DFT results

Compound; Space group; Case; Functional; E_f [eV/atom]; expt.
F₄MgSn; P3m1; -; GGA-PBE; -2.82; -
NiSiTc; Pnma; -; r2SCAN meta-GGA; -0.49; -
rutile NbO₂; -; -; r2SCAN meta-GGA; -2.74; formation enthalpy -797 kJ/mol (rutile type)
FrMo₃O₈; P3̄m1; -; r2SCAN meta-GGA; -2.14; -
F₇Ni₂; Cm; -; r2SCAN+U; -1.55; -
α-MgH2; P42/mnm; -; GGA-PBE; -0.18; formation enthalpy -75.3 kJ/mol (rutile)
MnMoP; Pnma; -; r2SCAN meta-GGA; -0.46; -
Nb₂O₄Rb; Cmm2; -; r2SCAN meta-GGA; -2.57; -
CuLi₃S₂; R3̄c; -; r2SCAN meta-GGA; -1.12; -
Li₃O₅Re; P1̄; -; GGA-PBE; -1.90; -
BaCo₅Ga₆; P6/mmm; -; r2SCAN meta-GGA; -0.06; -
MoRu2H3; P3m1; -; r2SCAN meta-GGA; 0.05; -
LiSbSr; P6₃/mmc; -; r2SCAN meta-GGA; -1.13; -
LiNi₂Sb₂Ta; R3m; -; r2SCAN meta-GGA; -0.46; -
Fe₂PbTe₄; C2/m; -; r2SCAN+rVV10; -0.08; -
Fe5Br2Cl10; P2/m; -; r2SCAN+U+rVV10; -1.06; -
LiO₂V; Cm; NM calculation; r2SCAN+rVV10; -2.56; -
SiTiY; P4/nmm; -; r2SCAN meta-GGA; -0.74; -
La(OH)3·H2O; Pm; -; r2SCAN+D4; -1.75; -
Ag2MnGaTe4; Pmn21; -; r2SCAN meta-GGA; -0.23; -
Cd₃K₅O₈Rb₅; Cm; -; r2SCAN meta-GGA; -1.20; -
KBiTiS4; Pmma; -; r2SCAN+rVV10; -1.14; -
YbAgBi; P63mc; -; r2SCAN+rVV10; -0.61; -
Cu₂Ga₅Li₃Se₁₀; C222; -; r2SCAN+rVV10; -0.84; -
O₈PaTh₃; R3̄m; -; r2SCAN meta-GGA; -4.10; -
AgF₄K; P4/mmm; -; GGA-PBE; -1.71; -
MnCoPdAl; F-43m; -; r2SCAN meta-GGA; -0.54; -
C₂MgO₆Sr; R3̄c; -; r2SCAN meta-GGA; -2.33; -
Bi₂BrO₄Tl; P4/mmm; -; r2SCANh; -1.11; -
ThCr2Si2-type Co₂P₂Sr; -; -; r2SCAN meta-GGA; -0.85; -
As₂BeGaK; I4̄m2; -; r2SCAN+rVV10; -0.47; -
BH₃O₄Si₂; I4₁; -; GGA-PBE; -1.62; -